r²SCAN gives C2Ta3 in R-3m, rhombohedral an unscreened Drude plasma energy of 5.31 eV, a lowest unscreened intraband plasma energy over electric-field directions of 4.57 eV, an energy of the lowest-lying plasmon of 22.83 eV, a solar absorptance at zero transmittance of 42 %, a daylight transmittance of a 10 nm film of 22 % and a spectral width of the hyperbolic regime of 0.00 eV. r²SCAN gives MgZn2-type EuMg2 a main component Vzz of the EFG tensor at Eu of 2.34 ×10²¹ V/m², a Eu quadrupolar asymmetry parameter ηQ of 0.45, an abs(CQ) for Eu of 51.2 MHz and a highest Eu NQR frequency of 14.8 MHz. r²SCAN predicts that CuNiPd6 in C2/m, monoclinic has a ρ_calc of 11.2 g/cm^3. r²SCAN predicts that Au2NOTi6 in Fm-3m, cubic has an ε2^inter(0.5 eV) of 43, an ε2^inter(0.75 eV) of 38, an ε2^inter(1 eV) of 32, an ε2^inter(1.25 eV) of 28, an ε2^inter(1.5 eV) of 27 and an ε2^inter(2 eV) of 22. r²SCAN gives Hf4Sc3Zr2 in P-1, triclinic a partial DOS of Sc 3d states at EF per eV and Sc atom of 0.72, a partial DOS of Hf 5d states at EF per eV and Hf atom of 0.69 and a partial DOS of Zr 4d states at EF per eV and Zr atom of 0.71. r²SCAN predicts that Nb5Pd2Ta2 in P-1, triclinic has a ρλ along the worst axis of 12.7 ×10⁻¹⁶ Ω m². r²SCAN predicts that AgCaTl in P-6m2, hexagonal has a reflectance at a wavelength of 450 nm of 67 %, a reflectance at a wavelength of 550 nm of 63 %, a reflectance at a wavelength of 633 nm of 53 % and a reflectance at a wavelength of 650 nm of 55 %. r²SCAN+rVV10 gives RbYGeS4 in P21/m a cell volume per atom of 25.8 Å³ per atom.